reaction Hf(N(CH3)2)2(NH)* → Hf(N(CH3)2)2* + NH* on Hf/N-terminated HfN(100); rev-vdW-DF2 (remark: the program warned about an electronic state); r(Hf···N) of the scissile bond in the transition structure 3.40 angstrom; TS imaginary mode frequency with a frozen slab (absolute value) 214 1/cm; net Bader charge on the adsorbate in the activated complex -1.23 e; ZPE correction to Ea,fwd -0.03 eV